Computed values

With HSE06, we obtain for tetragonal Ra₂CoF₆ (I4/mmm) a theoretical band gap of 5.04 eV.
With HSE06, we obtain for K2FeF5 (C2/m) a theoretical least direct gap of 5.35 eV.
With r2SCAN, we obtain for monoclinic SrMoO₄ (P2₁/c) an elastic constant (C46) of -6.9 GPa.
Calculations on orthorhombic Mg₃Ni₂Ga₂ (Pbcm) with r2SCAN yield a mean Bader charge (Mg) of 1.55 e, a mean Bader charge (Ni) of -1.36 e and a mean Bader charge (Ga) of -0.97 e.